First-principles data

When AlN (wurtzite), Ca content 8.33% and Ti content 8.33% of cation sites ((0001) layer under equibiaxial strain of -2%, one Al$_{40}$Ca$_4$Ti$_4$N$_{48}$ special quasi-random cell, domain-wall-free polarity inversion through the h-BN-like layered structure) is calculated with DFT (PBEsol) (remark: the same calculation in r2SCAN+rVV10 missed its lab check; real films switch at far lower fields), the ideal coercive field from the steepest point of the switching energy profile, forward is 37.9 MV/cm and the intrinsic coercive field from the maximum slope of the switching path, backward is 37.1 MV/cm.